Computed values

Q: What does ωB97M-V/SMD//B3LYP-D4 give for Si-N bond scission by aqueous HF in SiF$_{3}$-N(SiH$_{3}$)$_{2}$ (a model cluster for Si3N4) (no further explicit waters, etchant at 1 mol/L, associative path) (remark: this method missed its lab check; the change with temperature is unreliable; ωB97M-V's Si-N barriers are far below those from measured etch rates)?
A: The Gibbs energy barrier at 80 °C (largest rise from the reactants or any minimum reached first) is 102.7 kJ/mol and the log10 of the Eyring rate per bond in s⁻¹ (80 °C, 1 mol/L of etchant) is -2.3.